DFT results

[r²SCAN] LaInPb₅ [Cm], (2 0 -3) facet: surface energy = 0.5 J/m²
[r²SCAN] Ba₂(O₂)₂·H₂O [Fmm2], (1 0 0) facet: surface energy = 0.1 J/m²
[r2SCAN+rVV10] K₂SbOF₅ [P4nc], (1 1 0) facet (remark: perhaps lowered by a distortion): surface energy = 0.2 J/m²
[DFT-LDA] Sr₄PtBO₃N [P4/nmm], (1 1 2) facet: surface energy = 0.9 J/m²
[r²SCAN] IrGe₂ [Cmce], (3 1 1) facet: surface energy = 1.1 J/m²
[r²SCAN] TlV₄S₈ [R3m], (0001) facet: surface energy = 0.1 J/m²
[r2SCAN+U] Al3VO6 [R32], (11-26) surface: surface energy = 1.9 J/m²
[r²SCAN] Zn₃Ge₅Re₄O₆N₁₀ [R3m], (10-17) facet (remark: may be polar): surface energy = 1.5 J/m²
[r²SCAN] NiGa₁₆TiSn₆O₄₀ [P1], (0 0 1) facet, no spin (remark: may be polar): surface energy = 1.1 J/m²
[r²SCAN] ThPtSn [F-43m], (1 0 0) facet (remark: may be polar): surface energy = 1.4 J/m²
[r²SCAN] Ba₂Lu₂Se₅ [Cmc2₁], (0 1 0) facet: surface energy = 0.5 J/m²
[r2SCAN+rVV10] Tl₃ScIn₂Se₆ [C2/m], (1 0 0) facet: surface energy = 0.3 J/m²
[r2SCAN+U+rVV10] kusachiite (Bi₂CuO₄), (0 0 1) facet: surface energy = 0.7 J/m²
[r²SCAN] Ag₄AuRu₃(SO₄)₈ [P-1], (1 0 1) facet: surface energy = 0.4 J/m²
[r²SCAN] Cd₁₂As₇Te₂ [C2/m], (1 1 2) facet: surface energy = 0.3 J/m²
[r²SCAN] YMoN₂ [Pnma], (1 0 1) facet: surface energy = 2.0 J/m²
[r2SCAN+D4] Sc₂TaS₆ [P-31m], (1 3 2) facet (remark: perhaps lowered by a distortion): surface energy = 0.3 J/m²
[r²SCAN] IrPd4Sb5 [C2/c], (132) surface: surface energy = 0.8 J/m²
[r²SCAN] larnite (Ca₂SiO₄), (1 0 0) facet: surface energy = 0.9 J/m²
[r²SCAN] Cu2GaO4 [I41/amd], (102) surface: surface energy = 1.2 J/m²
[r²SCAN] MoO3 [P63cm], (21-31) surface: surface energy = 0.5 J/m²
[r2SCAN+U+rVV10] SrNi₄O₈ [R-3m], (0001) facet: surface energy = 0.9 J/m²
[r2SCAN+rVV10] tetragonal YC₂, (1 1 0) facet: surface energy = 1.0 J/m²
[r²SCAN] CoNi5Ge3 [P63/mcm], (10-12) surface: surface energy = 1.6 J/m²